DFT results

Q: What does r²SCAN+rVV10 on r²SCAN geometries give for mode I cleavage on (10-10) in trigonal SiO2 (P3121) (α-quartz structure, cut between atomic planes 0.61 Å apart, with Si outermost on one side and O on the other) (remark: not checked against measurements)?
A: The maximum traction under rigid separation (estimated at the r2SCAN peak-traction opening) is 58.6 GPa.

Task: estimate the PBEsol on r²SCAN+rVV10 geometries result for a freestanding (011)-oriented HfO2 thin film 8 cation layers thick, cut from the ferroelectric orthorhombic Pca2_1 phase (polar axis c, with 1 × (OH⁻ added on the positive face and H⁺ added on the negative face) per 37 Å² cell) (remark: not checked against measurements; the bare film is only metastable).
Answer: E_ads per charge pair put on the faces of the bare film by taking up H2O (negative if favourable) -2.810 eV